Task: estimate the r2SCAN result for stannite ZnCu2SiS4 in I-42m.
Answer: quadrupole coupling size (S) 16.4 MHz and highest NQR line (S) 8.47 MHz

Task: estimate the r2SCAN result for tetragonal GaZnPt2Ca in I-4m2.
Answer: quadrupole coupling size (Zn) 1.18 MHz, highest NQR line (Zn) 0.354 MHz, field gradient Vzz (Ga) -0.60 ×10²¹ V/m², field gradient's asymmetry (Ga) 0.00, quadrupole coupling size (Ga) 2.50 MHz and highest NQR line (Ga) 1.25 MHz

Task: estimate the r2SCAN+rVV10 result for CaAl2Si2-type Mg2BaAs2 in P-3m1.
Answer: quadrupole coupling size (Mg) 0.181 MHz, highest NQR line (Mg) 0.054 MHz, field gradient Vzz (As) -0.46 ×10²¹ V/m², field gradient's asymmetry (As) 0.00, quadrupole coupling size (As) 3.45 MHz and highest NQR line (As) 1.72 MHz

Q: What does r2SCAN give for Na2Lu2B2TeO10 in P21/c?
A: The quadrupole coupling size (Lu) is 817 MHz, the highest NQR line (Lu) is 171 MHz, the field gradient Vzz (B) is 2.69 ×10²¹ V/m², the field gradient's asymmetry (B) is 0.41, the quadrupole coupling size (B) is 2.64 MHz and the highest NQR line (B) is 1.36 MHz.

Q: What does r2SCAN give for hexagonal Ru3Sc3Ge2P in P-62m?
A: The quadrupole coupling size (Ru) is 79.7 MHz, the highest NQR line (Ru) is 23.0 MHz, the field gradient Vzz (Ge) is 2.64 ×10²¹ V/m², the field gradient's asymmetry (Ge) is 0.00, the quadrupole coupling size (Ge) is 12.5 MHz and the highest NQR line (Ge) is 2.09 MHz.

Q: What does r2SCAN give for ScGa in P4/mmm?
A: The quadrupole coupling size (Ga) is 30.4 MHz and the highest NQR line (Ga) is 15.2 MHz.

Q: What does r2SCAN give for orthorhombic GdOS in Cmce?
A: The quadrupole coupling size (O) is 0.580 MHz, the highest NQR line (O) is 0.157 MHz, the field gradient Vzz (S) is 25.2 ×10²¹ V/m², the field gradient's asymmetry (S) is 0.05, the quadrupole coupling size (S) is 42.3 MHz and the highest NQR line (S) is 21.2 MHz.

Task: estimate the r2SCAN result for tetragonal GaRhRuV in P4mm.
Answer: quadrupole coupling size (Ru) 18.9 MHz, highest NQR line (Ru) 5.66 MHz, field gradient Vzz (Rh) -1.26 ×10²¹ V/m², field gradient's asymmetry (Rh) 0.00, field gradient Vzz (Ga) -2.86 ×10²¹ V/m² and field gradient's asymmetry (Ga) 0.00

Q: What does r2SCAN give for tetragonal Mg3La2Ba in P4/mmm?
A: The quadrupole coupling size (La) is 19.3 MHz and the highest NQR line (La) is 4.14 MHz.

Task: estimate the r2SCAN+rVV10 result for monoclinic C6H12MnN8O2 in C2/c.
Answer: quadrupole coupling size (O) 8.16 MHz and highest NQR line (O) 2.26 MHz

Task: estimate the r2SCAN result for CoAsS in P213.
Answer: quadrupole coupling size (As) 193 MHz, highest NQR line (As) 96.6 MHz, field gradient Vzz (S) 6.61 ×10²¹ V/m², field gradient's asymmetry (S) 0.00, quadrupole coupling size (S) 11.1 MHz and highest NQR line (S) 5.55 MHz

Task: estimate the r2SCAN result for tetragonal CuBaO2 in P4/mmm.
Answer: quadrupole coupling size (Cu) 2.27 MHz, highest NQR line (Cu) 1.13 MHz, field gradient Vzz (O) 14.0 ×10²¹ V/m², field gradient's asymmetry (O) 0.51, quadrupole coupling size (O) 8.67 MHz and highest NQR line (O) 2.48 MHz